optB88-vdW run on Hf2Nb3C2N3 [C2/m, #12], (100) surface plane, t_film = 4.6 Å (remark: doubtful: it includes the strain energy of another functional's geometry) finished: E_surf = 4.0 J m⁻²